Simulation summary

| formula | space group | case | functional | remark | result |
|---|---|---|---|---|---|
| GeAsSe | Pnna | selenium-site oxygen | r²SCAN+rVV10 | - | nearest-neighbour distance dNN of O (neighbour: Ge), charge 0 1.81 angstrom; oxygen displacement from the lattice site in the 0 charge state 0.72 angstrom; nearest-neighbour distance dNN of O (neighbour: Ge), charge -2 1.82 angstrom; oxygen displacement from the lattice site in the -2 charge state 0.79 angstrom |
| electron-induced dipolar dissociation of gaseous TeOCl2 into Cl⁻ and TeOCl⁺ | - | - | CCSD(T)//ωB97X-D3(BJ) | not checked against measurements | thermochemical onset at 0 K 8.12 eV |
| gaseous InMe2(hfac) | - | name: (hexafluoroacetylacetonato)dimethylindium | binary-encounter-Bethe (BEB) theory on Hartree-Fock orbitals with an ωB97M-V threshold | not checked against measurements | maximum total EI cross section 24.0 Å²; electron energy at the ionization cross section maximum 100 eV |
| C-for-O substitution in the TaN(001)/a-SiO2/TaN(001) stack (excess O: 4.0 nm⁻²) | - | 2.3 Å from the electrode's outer plane at interface 1, at a site bonded to 1 Si + 1 Ta, 8.0×10¹³ per cm² | r²SCAN | one site in one model; not checked against measurements | formation energy at the electrode Fermi level, referenced to graphite and molecular O2 6.11 eV |
| 4H-SiC | - | silicon-site chromium, 4H polytype, charge +1, spin 1/2, on the hexagonal site of Si, about C1 symmetry, nucleus: Si with 4 C at 1.87 to 1.91 Å, 3.1 Å from the atom with the most spin, the higher in isotropic coupling's size of 2 such | PBEsol on HSE06 geometries | - | net spin within the atom's Voronoi cell 0.011 electrons |
| perovskite CaTiO3 with 1 Ga for Ti and 1 F for O in 8 formula units | - | lowest arrangement found, stress-free, space group P1 | r²SCAN+rVV10 | not checked against measurements | effective number of nearest neighbors around Ti 5.9; maximum displacement of titanium atoms from their ideal sites 0.17 angstrom; mean bond distance around Ga 1.963 angstrom; minimum Ga bond distance d_min 1.926 angstrom; effective number of nearest neighbors around Ga 5.9; maximum displacement of gallium atoms from their ideal sites 0.08 angstrom |
| the aqueous cleavage of the Y-O bond of Y(OH)2(H2O)-OSi(OH)3 (a cluster model of a silicate of Y) by water | - | 3 further explicit waters, in pure water, hydrolysis | ωB97M-V/C-PCM//B3LYP-D4 | this method missed its lab check; the change with temperature is unreliable; the metal has fewer neighbors than in many solids, so may react far more easily than its film; the metal may hold too few waters; ωB97M-V's barriers on metals are below measured ones; forms with a further bridge, which can be much lower, were left out | base-10 logarithm of the per-bond Eyring rate (s⁻¹) in neat water at 80 °C 2.1; base-10 logarithm of the per-bond Eyring rate (s⁻¹) in neat water at 160 °C 3.9 |
| amorphous SiO2 with 4.1 OH per nm² | - | reaction O-H* + Mo(C6H6)2 → O-Mo(C6H6)(C6H6·H)*, 1.45 nm² cell | HSE06-D3(BJ)//r²SCAN+rVV10 | r2SCAN+rVV10 missed its lab check on barriers; a lower path may exist; one patch of a glass that a learned potential made; the slab has a lower form | Ea from the adsorbed state 1.28 eV |
| clean Si(001)-(2×1) with a subsurface As atom under the reaction site | - | reaction AsH3(g) → AsH2* + H* (dissociative adsorption) at the two atoms of one dimer (bare Si and bare Si), 2.36 nm² cell | HSE06-D3(BJ)//r²SCAN+rVV10 | r2SCAN+rVV10 missed its lab check on barriers; its electronic state is in doubt | activation barrier from the adsorbed state 0.73 eV; ΔETS with reactants at infinite separation as reference -0.41 eV; reverse activation energy 1.96 eV |
| CoAl(110) slab with one Mo atom substituted at the Co site 0.2 Å below its Al/Co-terminated surface | - | - | RPBE on rescaled rev-vdW-DF2 geometries | the same calculation in rev-vdW-DF2 missed its lab check on pure metals | E_f(Mo_Co) vs. solid Mo and FM bulk Co 1.50 eV; seg. energy (ref. like site at depth 4.1 Å, negative favors this site) -0.70 eV |
| gaseous PtCl2(CO)2 | - | name: dicarbonyldichloroplatinum | ωB97X-D3(BJ) | - | distance from the platinum centre to a ligand chlorine atom 2.282 angstrom; distance from the platinum centre to a ligand carbon atom 1.904 angstrom; carbon–platinum–carbon angle 98 °; θ_min(C–Pt–Cl) 85 °; θ_max(C–Pt–Cl) 177 °; chlorine–platinum–chlorine angle 92 ° |
| dissociative electron capture by gaseous MoO2Cl2(OH2) to form atomic chlorine and MoO2Cl(OH2)⁻ (a loose cluster of fragments) | - | - | ωB97M-V//ωB97X-D3(BJ) | not checked against measurements; a ground state's spin is unsure | thermochemical onset at 0 K 1.42 eV |
| surface reaction CH3CHCH2_ads → CH2CHCH2_ads + H_ads on single-crystal Rh(111) | - | - | r²SCAN+rVV10//rev-vdW-DF2 | the same calculation in rev-vdW-DF2 missed its lab check; the slab's lower magnetic state isn't used | activation energy (Ea) relative to the adsorbed reactant state 0.33 eV; ETS relative to the gas-phase reactant -1.21 eV |
| W | - | migration of the Al_W–Va_W pair, path: the lowest for long-range travel | r²SCAN | - | migration energy barrier 2.12 eV |
| single gas-phase pair of neutral Co and Sr atoms | - | lowest electronic state found, classical scattering by the repulsive part of the potential, Co striking Sr at rest, by laboratory energy | scalar-relativistic r²SCAN | not checked against measurements | cross-section for nuclear stopping at an energy of 167 eV 291 eV Å²; cross-section for nuclear stopping at an energy of 502 eV 565 eV Å²; cross-section for nuclear stopping at an energy of 1673 eV 1080 eV Å²; cross-section for nuclear stopping at an energy of 5018 eV 1660 eV Å² |
| HfZrO4 | Pc | hafnium-site gallium, polar orthorhombic phase, Hf and Zr in alternate (001) planes, charge +1, spin 1, about C1 symmetry, nucleus: O with 1 Hf at 2.05 Å and 2 Zr at 2.05 to 2.17 Å, 2.77 Å from the atom with the most spin | DD-PBE0 on HSE06 geometries | a lower, rearranged state exists | ¹⁷O isotropic hyperfine coupling constant -4.12 MHz; A_dip(¹⁷O) (A∥ = A_iso + 2A_dip) -3.33 MHz; nuclear quadrupole coupling constant of ¹⁷O -1.51 MHz; net spin within the atom's Voronoi cell 0.037 electrons |
| amorphous mixed oxide of indium, gallium and zinc in the atomic proportions 4:1:1 | - | O atom (bonded to 3 In and 1 Zn; 2.64 Å from the defect) at an O vacancy holding one H (charge +1; as H on metal; the missing O was bonded to 3 In and 1 Zn; nearest metals Zn at 1.9 Å, In at 2.1 Å, In at 2.2 Å, In at 2.4 Å and In at 3.6 Å) | r²SCAN | such values missed their lab check; a learned potential made the glass | ¹⁷O quadrupolar coupling constant C_Q 5.04 MHz; electric field gradient asymmetry parameter 0.34 |
| amorphous indium zinc oxide with an atomic In:Zn ratio of 2:1 | - | O atom (bonded to 4 In at 2.15 to 2.19 Å), defect-free, quenched sample 2 | r²SCAN | such values missed their lab check; a learned potential made the glass | ¹⁷O quadrupolar coupling constant C_Q 2.02 MHz; electric field gradient asymmetry parameter 0.82 |
| gaseous NFBr | - | name: bromofluoronitrogen | ωB97X-D3(BJ) | - | zero-point energy correction 0.128 eV |
| La-doped antipolar orthorhombic Pbca HfO2 with 18.8% La on the cation sites and 4.69% charge-compensating O vacancies on the O sites | - | stress-free, one quasi-random Hf26La6O61 cell | r²SCAN+rVV10 | not checked against measurements; the antipolar phase is strongly distorted | shortest axis of the pseudocubic unit cell 5.118 angstrom; median of the three pseudocubic lattice parameters 5.160 angstrom; longest cell edge in the pseudocubic setting 5.294 angstrom |
| amorphous mixed oxide of indium, gallium and zinc in the atomic proportions 3:1:2 | - | Zn atom (bonded to 4 O; 3.76 Å from the defect) at an O vacancy holding one H (charge -1; as H on metal; the missing O was bonded to 1 In, 1 Ga and 2 Zn; nearest metals Zn at 1.9 Å, Ga at 1.9 Å, Zn at 2.4 Å, In at 3.2 Å and Ga at 3.4 Å) | r²SCAN | such values missed their lab check; a learned potential made the glass; it may ionize in a larger cell; metals trap two of the electrons, and in HSE06 such forms are almost never as stable as charge +1 | ⁶⁷Zn quadrupolar coupling constant C_Q 26.8 MHz; electric field gradient asymmetry parameter 0.32 |
| 3C-SiC (F-43m) containing 1.8×10²¹ cm⁻³ of substitutional B_Si (3.7% of the Si sublattice) | - | periodic array of neutral dopants, at the undoped r2SCAN lattice, no spin-orbit coupling | r²SCAN | the same calculation in HSE06 missed its lab check | optical effective mass of holes m*_opt 0.717 m_e; plasma energy Ep without background dielectric screening 1.86 eV |
| gas-phase dissociation CuF(vtms) → CuF + SiMe3(vinyl) | - | vtms: vinyltrimethylsilane | ωB97M-V//ωB97X-D3(BJ) | not checked against measurements | 0 K bond dissociation energy 1.90 eV |
| Ge | - | substitutional oxygen, at the measured lattice, charge 0, C2v symmetry | RPBE | - | average distance between the defect O and its 2 neighbouring Ge atoms in a supercell of 64 lattice sites sampled at a single k-point 1.901 angstrom |